First-principles data

V-doped (11-22)[1-100] symmetric tilt GB in hcp Ru, Ru substitutional site, 2.3 Å off the boundary plane, 1 solute/0.95 nm²; DFT (r2SCAN) (remark: this method missed its lab check); impurity segregation energy with respect to the substitutional position in bulk Ru (negative = attractive): -0.07 eV
amorphous In-Ga oxide (In:Ga = 1:2), In atom (neighbours O at 2.04, 2.04, 2.07 and 2.17 Å; nearest metal Ga at 3.10 Å; 4.2 Å from the defect) at an O vacancy holding one H (charge 0; as H on metal; the missing O was bonded to 1 In and 2 Ga; nearest metals Ga at 1.8 Å, In at 2.2 Å, Ga at 2.3 Å, Ga at 3.3 Å and Ga at 3.7 Å); HSE06 on r2SCAN geometries (remark: a learned potential made the glass; this form is never the stable one in HSE06); s-projected atomic spin population (PAW sphere): 0.002 electrons; p-projected spin density integrated over the atomic PAW sphere: 0.001 electrons; d component of the site-projected spin magnetisation (PAW sphere): 0.000 electrons
TaN(100) (cubic, clean, distorted), surface Ta atom (bonded to 5 N, and to N of the adsorbate; 0.7 Å below the adsorbate-free surface's top heavy atom) beside intact adsorbed trisilylamine, θ = 0.65 nm⁻²; RPBE ΔSCF on r2SCAN+rVV10 geometries (remark: its lab check passed, but had no case like this; the thin slab distorts; the surface is metastable, as it has a lower form; the slab is probably too thin, so it may be 0.4 eV off; at best metastable, as a reacted form is lower; a bond of the surface opens); Ta 4f7/2 BE shift from the substrate signal: -0.27 eV
SiH<sub>4</sub>* → SiH<sub>3</sub>* + H* on Si-terminated PtSi(011) (b < a < c) with 17.7 Pt nm⁻² preadsorbed, surface cell area 1.58 nm²; RPBE//rev-vdW-DF2 (remark: the saddle has no imaginary mode on a rigid slab; it binds differently on the clean surface); TS energy shift, covered minus clean surface, gas-referenced: -0.32 eV
HfZrO4 (Pc), N on O's site next to Sr on Hf's site, polar orthorhombic phase, Hf and Zr in alternate (001) planes, charge +2, spin 1/2, on the O site with 2 Hf and 1 Zr at a mean 2.11 Å, about C1 symmetry, nucleus: O with 1 N at 1.32 Å, 1 Hf at 2.17 Å, 1 Zr at 2.44 Å and 1 Sr at 2.49 Å, 1.32 Å from the atom with the most spin; DD-PBE0 on HSE06 geometries; isotropic ¹⁷O hyperfine constant A<sub>iso</sub>: -15.5 MHz; A<sub>dip</sub>(¹⁷O) (A∥ = A<sub>iso</sub> + 2A_dip): -32.4 MHz; ¹⁷O C<sub>Q</sub>: -11.9 MHz; atomic spin population (Voronoi partitioning): 0.178 electrons
elementary step SiHCl<sub>3</sub>* → SiHCl<sub>2</sub>* + Cl* on the Si-terminated (111) surface of NiSi<sub>2</sub> at a preadsorbed Si coverage of 15.6 nm⁻², surface cell area 1.15 nm²; r2SCAN+rVV10//rev-vdW-DF2 (remark: the same calculation in rev-vdW-DF2 missed its lab check on clean surfaces' barriers; the saddle is mainly another motion than the bond's breaking); barrier height from the adsorbed reactant to the transition state: 0.51 eV; E<sub>a</sub>,app (from the gas-phase reactant): 0.15 eV; TS energy shift, covered minus clean surface, gas-referenced: -0.08 eV
out-diffusion of H at the ferromagnetically ordered Co(0001) surface, H coverage 14.7 atoms/nm² (7 per cell), most weakly bound atom moving from its most stable subsurface site (depth ≤ 2.15 Å) to its most stable surface site, the rest staying adsorbed; BEEF-vdW on rescaled rev-vdW-DF2 geometries (remark: not checked against measurements; the saddle leads to a state with another adatom moved); overall activation energy (no ZPE): 0.21 eV
MgAl2O4 spinel (Fd-3m), Zr on Mg's site, in the growth that favours it most, with chemical potentials relative to the elements of -0.87 eV for Zr and -1.05 eV for Mg; r2SCAN with HSE06 band edges (remark: not checked against measurements); formation energy in the +2 charge state with the Fermi level at the valence band maximum: -7.20 eV; formation energy in the +1 charge state with the Fermi level at the valence band maximum: -1.85 eV; formation energy in the 0 charge state with the Fermi level at the valence band maximum: 4.68 eV; defect formation enthalpy with the Fermi energy at midgap: -0.02 eV
aqueous SiF<sub>3</sub>-OSi(OH)<sub>3</sub> + HF<sub>2</sub>⁻ reaction (Si–O cleavage, SiO<sub>2</sub> cluster model), with 1 more explicit water and 1 M etchant, adduct-forming associative path; PBE0-D3(BJ)/SMD//B3LYP-D4 (remark: this method missed its lab check; the change with temperature is unreliable; with so few waters the barrier may be far off); lg(k/s⁻¹) per bond from Eyring theory at 80 °C and c(etchant) = 1 mol/L: 6.2
Sb_Ge at a Ge dangling bond with two Ge and one O back-bonds near the Ge(001)/HfO<sub>2</sub> interface, 0.3 Å inside the Ge from interface 2, where its bottom (001) surface meets HfO<sub>2</sub>; HISS (remark: one site in one model; not checked against measurements); passivation reaction energy (negative if exothermic) exchanging atoms with rhombohedral Sb and Ge (Fermi level at mid-gap of Ge): -0.61 eV
α-cristobalite SiO<sub>2</sub>(101) (4.9 single Si–OH per nm²) modified with HF at 0.6 nm⁻², recoil ejection of F from the surface, individual trajectory of fluorine recoiling perpendicularly outward from 1.62 Å below the slab's highest atom, initial kinetic energy 8.628 eV, 1 F–Si bond to the surface, 0 K, 1.63 nm² cell; r2SCAN molecular dynamics; potential energy change at 5.99 fs: 1.82 eV; potential energy change at 12.99 fs: 3.72 eV; potential energy change at 19.84 fs: 4.80 eV; potential energy change at 30.34 fs: 5.54 eV; potential energy change at 39.34 fs: 6.02 eV; potential energy change at 51.34 fs: 6.47 eV
reaction of GaF<sub>3</sub> with PH<sub>3</sub> to form Ga(PH<sub>2</sub>)F<sub>2</sub> and HF in the gas phase; ωB97M-V//ωB97X-D3(BJ) (remark: this method missed its lab check on activation energies); enthalpy barrier at 298 K with respect to the free reactants on the singlet potential energy surface: 37.4 kJ mol⁻¹